{"compound": "underdense amorphous InGaZnO4 of density 5.53 g/cm³", "system": "O atom (bonded to 2 Ga and 1 Zn; 2.88 Å from the defect) at an O vacancy (charge 0; the missing O was bonded to 3 In and 1 Ga; nearest metals In at 2.2 Å, Ga at 2.2 Å, In at 2.4 Å, In at 2.8 Å and In at 3.0 Å)", "method": "r²SCAN", "remark": "such values missed their lab check; a learned potential made the glass", "¹⁷O quadrupolar coupling constant C_Q [MHz]": 4.77, "electric-field-gradient (EFG) asymmetry η": 0.36}